According to PBEsol, Sn replacing Co in L12 TaCo3 in Pm-3m (site fraction 1/24) has a DOS within ~0.4 eV of EF of 0.976 states/eV per atom. At the optPBE-vdW level, Ti5VGa6 in Immm shows a DOS within ~0.4 eV of EF of 0.696 states/eV per atom.